Ba$_3$Hf$_2$O$_{12}$Ta$_2$ [P$\bar{4}$m2] / r²SCAN / net moment 0.0 μB/atom
N$_2$NaV [P4$_1$2$_1$2] / PBE / net moment 0.0 μB/atom
Ca$_2$O$_6$SbY [P2$_1$/c] / r²SCAN / net moment 0.0 μB/atom
Br$_2$MoS$_2$Tc [Imm2] / r²SCAN / net moment 0.0 μB/atom
ClGdLa$_2$O$_4$ [P4/mmm] / r2SCAN+rVV10 / net moment 0.0 μB/atom
AgCsH$_2$ [Immm] / r²SCAN / net moment 0.0 μB/atom
GaHMnNi$_2$ [P4/mmm] / r²SCAN / net moment 0.0 μB/atom
Fe$_3$O$_8$Ti$_2$ [C2/m] / r²SCAN / net moment 0.0 μB/atom
neodymium hafnate pyrochlore / r²SCAN (remark: 4f moments left out) / net moment 0.0 μB/atom
Li2VO2 [P-3m1] / r2SCAN+rVV10 / net moment 0.0 μB/atom
BeCoSiO4 [I212121] / r²SCAN / net moment 0.0 μB/atom
potassium tetrachloroferrate(III) [F$\bar{4}$3m] / r2SCAN+rVV10 / net moment 0.8 μB/atom